PBEsol run on Pb₂SiGe₂ (space group #8) finished: formation energy = 0.27 eV/atom
vdW-DF2 run on CdSc₂SeTe₃ (space group #1) finished: formation energy = -0.98 eV/atom
PBEsol+D3(BJ) run on BiSbSeTe₂ (space group #10) finished: formation energy = -0.23 eV/atom
PET-OMat-S (machine-learned potential) run on InGa₅P₅Sb (space group #156) finished: formation energy = -0.29 eV/atom
optB88-vdW run on Ga₄In₂As₅Sb (space group #156) (remark: doubtful: it includes the strain energy of another functional's geometry) finished: formation energy = -0.20 eV/atom
PBEsol run on CrCoPt₂ (space group #123) (remark: doubtful) finished: formation energy = -0.17 eV/atom
PET-OMAD-S (machine-learned potential) run on Ag3PSe4 (space group P-43m) finished: formation energy = -0.03 eV/atom
r2SCAN run on SnHfO3 (space group P21/m) finished: formation energy = -2.85 eV/atom
MACE-MPA-0 (machine-learned potential) run on Cs2AgCl7 (space group I4/mmm) finished: formation energy = -1.09 eV/atom
PBEsol run on Mg₃Hg₃Se₅Te (space group #156) finished: formation energy = -0.67 eV/atom
SevenNet-0 (machine-learned potential) run on Sc₄C₂SbTe (space group #187) finished: formation energy = -0.88 eV/atom
HSE06 run on Cs₄K₂Rb₂SeS₃ (space group #42) finished: formation energy = -1.10 eV/atom
PET-MAD-S 1.6 (machine-learned potential) run on Mo₂Ge (space group #139) finished: formation energy = -0.02 eV/atom
PBEsol run on Zn₆S₅Se (space group #156) finished: formation energy = -0.80 eV/atom
r2SCAN run on Na₂LiPSe₄ (space group #82) finished: formation energy = -0.90 eV/atom
rSCAN run on KLi2As (space group Pmmn) finished: formation energy = -0.71 eV/atom